Ca₂HfZrAs₄ (P2/m) by r2SCAN → elastic shear modulus 53.1 GPa, modulus of elasticity in tension 130 GPa, Poisson's ratio σ 0.22, density 5.88 g cm⁻³, bulk modulus 77.6 GPa, A_U 0.57
Nb₅Si (Cmmm) by r2SCAN → elastic shear modulus 41.4 GPa, modulus of elasticity in tension 115 GPa, Poisson's ratio σ 0.39, density 7.92 g cm⁻³, bulk modulus 180 GPa, A_U 3.5
CaLa₂PdO₆ (P2₁/c) by r2SCAN → elastic shear modulus 60.6 GPa, modulus of elasticity in tension 160 GPa, Poisson's ratio σ 0.32, density 6.32 g cm⁻³, bulk modulus 146 GPa, A_U 0.56
VPd₂ (Immm) by r2SCAN → elastic shear modulus 77.6 GPa, modulus of elasticity in tension 203 GPa, Poisson's ratio σ 0.31, density 10.1 g cm⁻³, bulk modulus 178 GPa, A_U 1.1
C₆H₈Cl₂O₄Pb₂ (P2₁/c) by r2SCAN+rVV10 → elastic shear modulus 13.5 GPa, modulus of elasticity in tension 35.8 GPa, Poisson's ratio σ 0.33, density 4.26 g cm⁻³, bulk modulus 31.2 GPa, A_U 1.9
Ca₈CuIn₂ (C2/m) by r2SCAN → elastic shear modulus 15.2 GPa, modulus of elasticity in tension 38.3 GPa, Poisson's ratio σ 0.26, density 2.87 g cm⁻³, bulk modulus 25.9 GPa, A_U 0.72
CoIr₂Te₆ (C2/m) by r2SCAN → elastic shear modulus 50.3 GPa, modulus of elasticity in tension 125 GPa, Poisson's ratio σ 0.24, density 9.44 g cm⁻³, bulk modulus 77.6 GPa, A_U 0.64
YNiRu₂B (P4/mmm) by r2SCAN → elastic shear modulus 98.2 GPa, modulus of elasticity in tension 251 GPa, Poisson's ratio σ 0.28, density 8.62 g cm⁻³, bulk modulus 189 GPa, A_U 0.33
Ti₄MoMn₅ (P4/mmm) by r2SCAN → elastic shear modulus 83.7 GPa, modulus of elasticity in tension 212 GPa, Poisson's ratio σ 0.27, density 6.99 g cm⁻³, bulk modulus 151 GPa, A_U 0.38
La₂CuS₄ (P2₁/c) by r2SCAN → elastic shear modulus 30.5 GPa, modulus of elasticity in tension 79.2 GPa, Poisson's ratio σ 0.30, density 5.02 g cm⁻³, bulk modulus 63.5 GPa, A_U 0.44
Pd₆InSn (P4/mmm) by r2SCAN → elastic shear modulus 44.5 GPa, modulus of elasticity in tension 122 GPa, Poisson's ratio σ 0.38, density 11.3 g cm⁻³, bulk modulus 164 GPa, A_U 2.0
CoPO₃F·3H₂O (P-1) by r2SCAN+U+rVV10 → elastic shear modulus 15.9 GPa, modulus of elasticity in tension 42.7 GPa, Poisson's ratio σ 0.35, density 2.67 g cm⁻³, bulk modulus 44.8 GPa, A_U 2.7
CsCaSb (P4/nmm) by r2SCAN+rVV10 → elastic shear modulus 9.1 GPa, modulus of elasticity in tension 23.6 GPa, Poisson's ratio σ 0.30, density 3.83 g cm⁻³, bulk modulus 19.8 GPa, A_U 1.8
La₅P₄O (I4) by r2SCAN+rVV10 → elastic shear modulus 44.3 GPa, modulus of elasticity in tension 110 GPa, Poisson's ratio σ 0.24, density 5.37 g cm⁻³, bulk modulus 69.4 GPa, A_U 0.65
Sr₂PtO₄ (Pbam) by r2SCAN → elastic shear modulus 49.9 GPa, modulus of elasticity in tension 130 GPa, Poisson's ratio σ 0.31, density 7.22 g cm⁻³, bulk modulus 111 GPa, A_U 0.65
Ag₇Ga₂ (P-31m) by r2SCAN → elastic shear modulus 23.7 GPa, modulus of elasticity in tension 65.9 GPa, Poisson's ratio σ 0.39, density 9.67 g cm⁻³, bulk modulus 98.1 GPa, A_U 1.9